Simulation summary

Task: estimate the DFT (r2SCAN) result for the (100) surface of BaHgO2 (I4/mcm).
Answer: E_surf 0.5 J/m^2

Q: What does DFT (r2SCAN) give for an AlCuSeS(110) slab (Pna2_1)?
A: The E_surf is 0.5 J/m^2.

Q: What does DFT (r2SCAN) give for a Ga2Be4Ge3SiN10(170) slab (C2) (remark: may be polar)?
A: The E_surf is 3.2 J/m^2.

Q: What does DFT (r2SCAN) give for the (20-21) surface of CrN (P-6m2)?
A: The E_surf is 1.6 J/m^2.

Task: estimate the DFT (r2SCAN) result for a MoMg3N4(111) slab (Fmm2).
Answer: E_surf 1.3 J/m^2

Q: What does DFT (r2SCAN) give for the (110) surface of Zn2NCl (Pna21)?
A: The E_surf is 0.7 J/m^2.

Q: What does DFT (r2SCAN) give for a Ga6CdGeAs8(031) slab (Imm2)?
A: The E_surf is 0.8 J/m^2.

Q: What does DFT (r2SCAN) give for the (0001) surface of CsAuCd2 (R3m)?
A: The E_surf is 0.3 J/m^2.

Q: What does DFT (r2SCAN) give for a Fe9Si(301) slab (I4_1/a)?
A: The E_surf is 2.6 J/m^2.

Q: What does DFT (r2SCAN) give for the (010) surface of P3N5 (Pnnm) (remark: may be polar)?
A: The E_surf is 1.1 J/m^2.

Task: estimate the DFT (r2SCAN) result for the (11-20) face of Sc2O3 (scandium sesquioxide) (R-3c).
Answer: E_surf 1.7 J/m^2

Q: What does DFT-PBEsol give for a Pd4CoBa(30-31) slab (P-6m2)?
A: The E_surf is 1.3 J/m^2.

Task: estimate the r2SCAN+rVV10 result for a Sn5In3Li3(110) slab (P-42m) (remark: perhaps lowered by a distortion).
Answer: E_surf 0.8 J/m^2

Q: What does DFT (r2SCAN) give for the (112) surface of Fe2Pd3CuAl6 (P4/mmm)?
A: The E_surf is 1.7 J/m^2.

Task: estimate the DFT (r2SCAN) result for a ThCr2Si2-type Pd2BaAs2(112) slab.
Answer: E_surf 0.6 J/m^2

Task: estimate the DFT (r2SCAN) result for a L10 PtCr(100) slab.
Answer: E_surf 2.5 J/m^2